Ca2PdIn8 (space group P4/mmm, No. 123), substitutional titanium impurity at the calcium site, x_Ti = 12.5% / PBEsol / lattice constant a 4.643 Å / length of lattice vector c 11.92 Å / mean distance between the dopant and its 13 nearest neighbours 3.195 Å / ΔV/V (per-atom volumes) -1.727 %
WCu5PtNi (space group I4mm) / r2SCAN (remark: doubtful: it includes the strain energy of another functional's geometry) / ΔH_f 0.21 eV/atom
InGa5P6 (space group P2, No. 3), neutral indium antisite on the gallium site (site 1 of 3), 24 atoms per supercell, pure elements as reference / PBEsol / defect formation energy 0.60 eV
Hf3Sn2S2Se8 (space group P-3m1, No. 164), neutral selenium-site vacancy (site 4 of 4), cell size N_atoms = 45 / r²SCAN+D3(BJ)-ATM (remark: doubtful: the moment doesn't fit the electron count, so bands are partly filled on this k-mesh) / calculated HOMO-LUMO gap 0.000 eV
SrB2S4 (space group Cc, No. 9), substitutional chlorine impurity at the sulfur site (site 2 of 4), 1/24 substitution / HSE06 / energy of substitution 1.64 eV
Ag2Cu7 (space group R-3) / HSE06 / N(E) within ~0.4 eV of E_F 0.229 states/eV per atom
Au4Ag3Sn2 (space group C2/m, No. 12) / HSE06 (remark: doubtful: it includes the strain energy of another functional's geometry) / ΔH_f -0.06 eV/atom
YScGe2 (space group Pmc21), (010) surface, 11.1 Å film / r2SCAN / surface energy 1.54 J m⁻²